First-principles data

When an O atom (of a hydroxyl; neighbours Zn at 2.13 Å (which has 5 O), In at 2.21 Å (5 O), In at 2.49 Å (6 O); H at 0.970 Å; 0.97 Å from the defect) at interstitial H (charge +1; as a hydroxyl; nearest metals Zn at 2.4 Å, Zn at 2.5 Å, In at 2.6 Å, In at 2.8 Å and Ga at 3.3 Å) in amorphous InGaZnO4 generated with a cooling rate of 3 K/ps is calculated with r2SCAN with a full core hole (remark: such values missed their lab check; a learned potential made the glass), the O K-edge NEXAFS onset shift referenced to the same atom without the defect is 2.03 eV and the shift in the center of gravity of the O K-edge absorption relative to the same atom without the defect is 0.76 eV.